Calculated properties

crystal; symmetry; functional; result
AlGaCu2Se2S2; C2; r2SCAN; "dω_max/dP 7.8 cm-1/GPa; mode Grüneisen parameter of the highest-frequency phonon 1.47; minimum Grüneisen coefficient of vibrational modes with wavenumbers of at least 50 cm-1 -1.0; K 78 GPa"
gadolinium iron aluminum sulfide (Gd3FeAlS7); P6_3; r2SCAN and HSE06; εs 16
cubic perovskite MnRbF3; -; r2SCAN+U; gravimetric heat capacity at constant volume (298 K) 0.576 J g⁻¹ K⁻¹
strontium vanadium oxide (Sr3V2O6); P-1; r2SCAN+U; "square root of the a-axis mean-square displacement of Sr at 298 K 0.077 Å; RMS atomic displacement (Sr, b axis, 298 K) 0.077 Å; root-mean-square displacement of strontium along the c axis at 298 K 0.077 Å; square root of the a-axis mean-square displacement of V at 298 K 0.076 Å; RMS atomic displacement (V, b axis, 298 K) 0.068 Å; root-mean-square displacement of vanadium along the c axis at 298 K 0.070 Å"